DFT results

DFT-r2SCAN run on hexagonal Na2MgSn in No. 194 finished: calculated band gap = 0.16 eV
DFT (LDA) run on cubic ErHg2In(331) surface in No. 225 finished: surface energy = 0.79 J/m²